Cd4ZnSeSTe3 [#8]
functional: HSE12
remark: doubtful: it includes the strain energy of another functional's geometry
ΔE_mix vs. Cm ZnCd4Se2Te3 and Cm ZnCd4S2Te3: 4.545 meV/atom